Simulation summary

crystal; space group; system; functional; remark; result
Ti2Cu3Ga; R-3m; -; r²SCAN; -; "density 7.132 g/cm^3; average nearest-neighbor distance 2.586 Å; unit-cell parameter a 4.899 Å; cell parameter along the c axis 11.97 Å; mean distance between the titanium site and the 16 closest atoms 2.902 Å"
Cr4IrRh3; I4/mmm; -; GGA-PBEsol; -; B0 303 GPa
MnRh2Al3; P4/mmm; -0.75% biaxial strain in the (001) plane; DFT-LDA; -; computed band-gap energy 0.00 eV
In3GaAs4; P-4m2; -; HSE; -; formation energy -0.36 eV atom⁻¹
CaCu5-type SrPt5; -; +1.2% biaxial strain in the (10-10) plane; DFT-LDA; -; near-Fermi-level density of states (DOS, window half-width ≈ 0.2 eV) 0.640 states/eV per atom
HfZrN2; P63/mmc; -; r²SCAN; -; formation energy -1.97 eV atom⁻¹
ZrV3C2N2; Pmmm; -; HSE; -; near-Fermi-level density of states (DOS, window half-width ≈ 0.2 eV) 0.412 states/eV per atom
V5Ir; Cmmm; -; GGA-PBEsol; -; volume 13.0 Å³/atom
AgAu2In; P4/mmm; -; r²SCAN; -; formation energy -0.15 eV atom⁻¹
CaNiSi; P4/nmm; -; r²SCAN; -; lowest optical-branch frequency at the BZ center (negative for an imaginary mode) 107.8 cm⁻¹
CsNaPdO2; C2/m; -; r²SCAN; -; lowest optical-branch frequency at the BZ center (negative for an imaginary mode) -37.28 cm⁻¹
Mg2La2Pd; I4/mmm; -1.5% biaxial strain in the (001) plane; HSEsol; -; lowest optical-branch frequency at the BZ center (negative for an imaginary mode) 52.67 cm⁻¹
BiSbS3; Pmn21; -; HSE06+D3(BJ); -; computed band-gap energy 1.77 eV
Zr4CN; Cmmm; +2% biaxial strain in the (010) plane; r²SCAN; -; lowest optical-branch frequency at the BZ center (negative for an imaginary mode) 72.43 cm⁻¹
HfZrCo2Zn; C2; -; GGA-PBEsol; -; volume 15.1 Å³/atom
NaLaGeO4; P4/nmm; on the lattice of NaLaHfO4; r²SCAN; -; lowest optical-branch frequency at the BZ center (negative for an imaginary mode) -68.72 cm⁻¹
Mg4NbO5; I4/m; -; HSE; -; volume 9.8 Å³/atom
Au4Si; I-42m; -; SG4; -; near-Fermi-level density of states (DOS, window half-width ≈ 0.2 eV) 0.129 states/eV per atom
ZnLaNi2As2; P-3m1; on the lattice of MgLaNi2As2; r²SCAN; -; "near-Fermi-level density of states (DOS, window half-width ≈ 0.2 eV) 0.644 states/eV per atom; direction-averaged Drude plasma frequency 3.239 eV; Drude ħω_p (ab-plane component) 3.353 eV; ħω_p,c 3.000 eV; direction-averaged ρλ 16.41 10⁻¹⁶ Ω m²; basal-plane ρλ 15.92 10⁻¹⁶ Ω m²"
HfNbRuZn; I4/mmm; -; BEEF-vdW; -; computed band-gap energy 0.00 eV
Rb4OBrI; I4mm; -; SevenNet-0 (machine-learned potential); -; "elastic stiffness constant C11 24.95 GPa; elastic stiffness constant C12 6.58 GPa; elastic stiffness constant C13 7.80 GPa; elastic stiffness constant C33 23.26 GPa; elastic stiffness constant C44 0.22 GPa"
Re3S5Se; P3m1; -; r2SCAN+D3(BJ)-ATM; -; volume 18.8 Å³/atom
InAlCl6; C2; -0.5% biaxial strain in the (001) plane; r2SCAN+D3(BJ); without LO-TO splitting; highest phonon wavenumber at q = 0 (without LO–TO splitting) 377 cm⁻¹
Ti3AlB; Pm-3m; -; DFT-LDA; -; lowest optical-branch frequency at the BZ center (negative for an imaginary mode) 203.7 cm⁻¹